{"compound": "hafnium disilicide (HfSi2)", "space_group": "Cmcm", "system": "unsupported (010) film with a thickness of 1.7 nm, made, 11-atomic-layer slab, Si-terminated on both sides, unrelaxed spacing of 2.10 Å to the subsurface Hf layer, T = 300 K, transport along [001], projected onto atomic spheres", "method": "r2SCAN", "layer-resolved ballistic conductance fraction (layer 1 from the top, Si plane) [%]": 17.1, "layer-resolved ballistic conductance fraction (layer 2 from the top, Hf plane) [%]": 16.3, "layer-resolved ballistic conductance fraction (layer 3 from the top, Si plane) [%]": 2.8, "layer-resolved ballistic conductance fraction (layer 4 from the top, Si plane) [%]": 2.3, "layer-resolved ballistic conductance fraction (layer 5 from the top, Hf plane) [%]": 9.7, "layer-resolved ballistic conductance fraction (layer 6 from the top, Si plane) [%]": 3.6}
{"compound": "cluster of 5 Ag atoms on α-cristobalite SiO2(101) terminated by 2.4 OSi(CH3)3 and 2.4 OH groups per square nanometer", "system": "lowest-energy geometry found, no chemical reaction with the support", "method": "PBEsol", "remark": "the same calculation in r2SCAN+rVV10 missed its lab check; may include a change of the surface itself; an atom lies within the surface; a cluster changed between flat and heaped in this method; the flat form isn't level", "ΔE per atom relative to bulk metal [eV]": 1.51, "E_bind per atom, free-atom reference (positive = stable) [eV]": 1.58, "energy to split into supported clusters of 3 and 2 atoms [eV]": 1.45}
{"compound": "aluminum nitride (AlN)", "system": "complex formed by a C-on-N substitution and a Ti-on-Al substitution, charge 0, atom: Al with 3 N at 1.90 to 1.91 Å and 1 C at 1.94 Å, 1.9 Å from the defect", "method": "r²SCAN ΔSCF", "remark": "such values missed their lab check, which had only other elements", "Al 2p core-electron binding energy shift (ΔCEBE) relative to the pristine lattice [eV]": -0.50, "Al 2p BE shift due to initial-state effects, relative to the perfect lattice [eV]": -0.32, "final-state relaxation contribution to the Al 2p BE shift from the perfect-lattice value [eV]": -0.18}
{"compound": "elementary step MoO2I2* → MoO2I* + I* on Al-covered Mo(110) with 14.3 preadsorbed Al atoms per nm²", "system": "surface cell area 1.12 nm²", "method": "RPBE//rev-vdW-DF2", "remark": "it may split as it lands", "energy barrier for the surface reaction from the adsorbed initial state [eV]": 0.25}
{"compound": "reaction Ru(Me-amd)2(CO)2* → Ru(Me-amd)(CO)2* + Me-amd* on Ru(0001)", "system": "Me-amd: N,N'-dimethylacetamidinate", "method": "r²SCAN+rVV10//rev-vdW-DF2", "remark": "this method puts whole depositions too far uphill; a ligand is bound by another atom than usual", "ΔE of reaction with adsorbates at infinite separation [eV]": -0.61}
{"compound": "In on Si's site near the interface of amorphous SiO2 on amorphous InGaZnO4", "system": "2.1 Å into the amorphous SiO2 from interface 1, at a site bonded to 4 O", "method": "TASK", "remark": "one site in one model; shallow levels aren't counted; includes a wider rearrangement of the stack; its depth differs with its charge", "equilibrium trap charge state with E_F at E_v of a-InGaZnO4 [e]": 1, "most stable charge state when E_F lies at the CBM of a-InGaZnO4 [e]": -1}
{"compound": "HfZrO4", "space_group": "Pc", "system": "Al on Zr's site next to W on Hf's site, polar orthorhombic phase, Hf and Zr in alternate (001) planes, charge -3, spin 1, about C1 symmetry, nucleus: O with 1 Hf at 2.10 Å, 1 W at 2.11 Å and 2 Zr at 2.14 to 2.20 Å, 2.11 Å from the atom with the most spin", "method": "DD-PBE0 on HSE06 geometries", "isotropic ¹⁷O HFCC [MHz]": 0.39, "uniaxial hyperfine constant b of the oxygen-17 nucleus (A∥ = a + 2b) [MHz]": 2.65, "¹⁷O quadrupolar coupling constant C_Q [MHz]": -1.50, "integrated spin magnetization in the atom's Voronoi volume [electrons]": 0.063}
{"compound": "bare β-Si3N4(10-10)", "system": "etch step COF2(g) → COF (on 1 N) + F (on 1 Si) (COF2 breaking its C-F bond), 1.32 nm² cell", "method": "transition-state theory on rev-vdW-DF2//r²SCAN+rVV10", "remark": "not checked against measurements; a higher saddle may lie on the way; a lower path may exist", "log10 of the reaction rate per free site in s⁻¹ from the gas phase at 1 Torr and 250 °C": 2.6, "log10 of the reaction rate per free site in s⁻¹ from the gas phase at 1 Torr and 600 °C": 2.2, "log₁₀ of the surface reaction rate constant k (s⁻¹) from the adsorbed state at 25 °C": 2.5, "log₁₀ of the surface reaction rate constant k (s⁻¹) from the adsorbed state at 250 °C": 6.9, "log₁₀ of the surface reaction rate constant k (s⁻¹) from the adsorbed state at 600 °C": 9.2}
{"compound": "4H-silicon carbide", "system": "complex formed by a C-on-Si antisite defect and a Ga-on-Si substitution, 4H polytype, charge 0, spin 1/2, on the hexagonal site of Si and the quasi-cubic site of Si, about Cs symmetry, nucleus: C with 4 C at 1.59 to 1.68 Å, part of the defect, 1.59 Å from the atom with the most spin", "method": "r²SCAN on HSE06 geometries", "remark": "in a test radical the isotropic part was over 25% off the all-electron value", "A_iso(¹³C) [MHz]": -14.4, "b(¹³C) (where A∥ = a + 2b) [MHz]": 0.88}
{"compound": "PtSSe (Se-Pt-S from the bottom) on PtSe2 bilayer in AbC CbA stacking", "system": "stacking listed bottom to top, anions in uppercase, layers strained to a common in-plane lattice constant", "method": "LDA", "remark": "not checked against measurements", "E_tot − E_tot(AbC AcB stacking) [meV per unit cell]": 124.56, "distance from the top atomic plane of the lower layer to the bottom atomic plane of the upper layer [Å]": 3.738, "ΔV (top vacuum − bottom vacuum) [mV]": -670.8}
{"compound": "decomposition of Ni(CO)4* to Ni(CO)3* + CO* on C2H5-covered Al/Ni-terminated NiAl(110) at 4.3 C2H5/nm²", "system": "surface cell area 0.94 nm²", "method": "harmonic transition-state theory on optB88-vdW//rev-vdW-DF2", "remark": "the same calculation in rev-vdW-DF2 missed its lab check on clean surfaces' barriers; the layer rearranges into a higher form than its reference, and a lower one may exist; any barrier to entering the layer is left out; may be too fast, as any rise to the separated fragments isn't counted", "log10 of the unblocked reaction probability per gas-surface encounter at 300 °C (no blocking by the layer)": -0.5}
{"compound": "Si/RuAl(110) (Al–Ru-terminated surface)", "system": "Si areal density 1.3 nm⁻², minimum-energy site", "method": "BEEF-vdW on rescaled rev-vdW-DF2 geometries", "remark": "the same calculation in rev-vdW-DF2 missed its lab check on pure metals", "ΔE_ads(Si) with respect to solid Si, exothermic negative [eV]": -0.98}
{"compound": "monoclinic hafnium oxide", "space_group": "P21/c", "system": "complex formed by a S-on-O substitution and an O vacancy, O sites with 3 Hf ligands, mean bond length 2.08 Å, and 3 Hf ligands, mean bond length 2.08 Å, net spin moment 1 μB when the charge is +1 and 0 μB when it is 0, metastable geometry at charge 0", "method": "HSE06", "remark": "such energies were too low in their lab check", "E_em^vert (e⁻ capture, initial q = +1) [eV]": 0.39, "vertical defect-to-conduction-band transition energy, initial charge 0 [eV]": 2.18}
{"compound": "an O vacancy near the interface of SiO2 on relaxed Si0.5Ge0.5(001)", "system": "3.1 Å into the amorphous SiO2 from interface 1, at a site bonded to 2 Si", "method": "r2SCAN", "remark": "one site in one model; one charge is only metastable; not converged with the cell's size; the same calculation in HSE06 missed its lab check", "+2/+1 trap level above the Si0.5Ge0.5 valence band edge [eV]": -0.92, "+2/0 trap level above the Si0.5Ge0.5 valence band edge [eV]": -1.85}
{"compound": "HfC", "space_group": "Fm-3m", "system": "Rh on C's site", "method": "PBEsol on r²SCAN geometries", "remark": "not checked against measurements", "Rh impurity formation energy, referenced to bulk Rh and diamond [eV]": 4.98}
{"compound": "silver (Ag)", "system": "Cr–vacancy pair, in the lowest-lying minimum on its diffusion path", "method": "PBEsol", "site-projected magnetic moment at the solute, μ_solute [μ_B]": 3.8, "defect-induced change in total magnetic moment [μ_B]": 4.5}